r2SCAN+rVV10 gives HNMe2 adsorbed on bare Si(111), with adatoms and rest atoms (2×2) (coverage 0.65 per nm², intact) a deformation energy of the surface of 0.09 eV, a deformation energy of the adsorbate of 0.06 eV, an interaction energy of the deformed adsorbate and surface of -1.51 eV and a nonlocal dispersion term of the adsorption energy of -0.20 eV.